Simulation summary

ωB97M-V/SMD//B3LYP-D4 run on H3O⁺-assisted hydrolysis of Si(CH3)(OH)2–CH3 (a cluster mimicking low-k organosilica) at the Si–C bond in water, 1 M etchant, +3 explicit H2O, dissociative route (remark: this method missed its lab check; no saddle was found, so a constrained structure stands in for it; probably too high, as the hydronium must stay beside the bond) finished: electronic energy of the second transition state relative to the separated reactants (Si-O forms) = 72.9 kJ/mol
optB88-vdW//rev-vdW-DF2 run on elimination of the cyclopentadienyl ligand from surface-bound Al(N(CH3)2)2(cyclopentadienyl), leaving Al(N(CH3)2)2* and cyclopentadienyl* on the Al-terminated (10-11) face of Ni2Al3 (remark: the same calculation in rev-vdW-DF2 missed its lab check; an adsorbate's ring lies on the surface, and has nearly left its metal) finished: activation barrier from the adsorbed reactant = 0.63 eV
PBEsol on r²SCAN geometries run on Ta2C (No. 164), Zn diffusion by exchange with a vacancy, substitutional on the Ta site, paired with V_Ta (remark: the same calculation in r2SCAN missed its lab check) finished: activation energy of diffusion at a fixed vacancy concentration = 2.74 eV
DFT-HSE06 run on zinc-blende BN, Be_{B}-Va_{N} complex, most stable configuration of each charge state (remark: not checked against measurements) finished: relaxation volume (charge 0) = 0.4 Å³, slope of the formation energy with tensile biaxial strain in the (001) plane (charge 0) = -16 meV/%, slope of the formation energy with tensile strain under uniaxial stress along [110] (charge 0, minimum over orientations) = -22 meV/%, slope of the formation energy with tensile strain under uniaxial stress along [110] (charge 0, maximum over orientations) = 6 meV/%
PBE0-D3(BJ)//ωB97X-D3(BJ) run on the gas-phase protolysis W(CH3O)Br4 + CH3OH → W(CH3O)2Br3 + HBr (remark: the same calculation in ωB97M-V missed its lab check on transition metals' reaction enthalpies; strong spin-orbit coupling is left out) finished: reaction enthalpy at 298 K = -22.9 kJ/mol
DFT-r2SCAN run on TaN (P-62m), Ge migration by the interstitial mechanism (remark: not checked against measurements) finished: migration barrier (along [001]) = 4.07 eV, upper bound on the migration barrier (in all three dimensions) = 4.24 eV, energy of the true interstitial above the lowest form, where it takes a host atom's site = 2.54 eV, migration barrier as a true interstitial, never resting on a host atom's site = 1.70 eV
PBEsol on r²SCAN geometries run on RhSi (No. 62), Sc_{Rh} (remark: not checked against measurements) finished: solution energy (against bulk Sc and bulk Rh) = 1.25 eV
PBEsol ΔSCF on r²SCAN+rVV10 geometries run on α-cristobalite SiO2(101) slab with single (Q3) silanols at a coverage of 4.9 nm⁻², O atom (in a molecule with no bond to the surface; bonded to C and Si; accepting an H bond from O; one of 3 alike) of intact adsorbed Si(nPr)(OMe)3, coverage = 0.61/nm2 (remark: not checked against measurements) finished: core-level O 1s binding-energy shift (relative to O bonded to C and Si in gaseous Si(nPr)(OMe)3) = 0.71 eV
DFT-r2SCAN run on a-InGaZnO (In:Ga:Zn = 1:1:2), Zn atom (bonded to 4 O; 3.81 Å from the defect) at an O vacancy (charge +2; the missing O was bonded to 1 Ga and 3 Zn; nearest metals Zn at 1.7 Å, Zn at 2.4 Å, Ga at 2.4 Å, Zn at 3.0 Å and Ga at 3.3 Å) (remark: such values missed their lab check; a learned potential made the glass; includes a lasting rearrangement of the glass) finished: quadrupole coupling C_Q of ⁶⁷Zn = -13.5 MHz, field-gradient asymmetry η = 0.24
DD-PBE0 on HSE06 geometries run on baddeleyite (ZrO2), Nb_{Zr}-F_{i} complex, charge -1, spin 1/2, about C1 symmetry, nucleus: Zr with 7 O at 2.04 to 2.30 Å, 3.8 Å from the atom with the most spin finished: net spin on the atom (in its Voronoi cell) = 0.008 electrons
r²SCAN with HSE06 band edges run on Pb2ZrTiO6 (No. 160), Rh_{Pb}, Wyckoff 3a site, 9-fold coordinated by O, mean neighbour distance 2.77 Å (remark: less sure for a partly filled d or f shell; the host's gap is unsure) finished: transition level above valence band (+4/+2) = 0.47 eV, transition level below conduction band (+4/+2) = 3.41 eV, transition level above valence band (+2/+1) = 0.72 eV, transition level below conduction band (+2/+1) = 3.16 eV
ωB97X-D3(BJ) run on BBr2OCH3···CH3OH precursor complex on the gas-phase protolysis pathway to BBr(OCH3)2 + HBr, in the singlet electronic state finished: B-Br distance (bond that the reaction breaks) = 2.01 Å, B-Br Mayer bond order (bond that the reaction breaks) = 1.13, H-O distance (bond that the reaction breaks) = 0.97 Å, H-O Mayer bond order (bond that the reaction breaks) = 0.91, B-O distance (bond that the reaction forms) = 1.59 Å, B-O Mayer bond order (bond that the reaction forms) = 0.72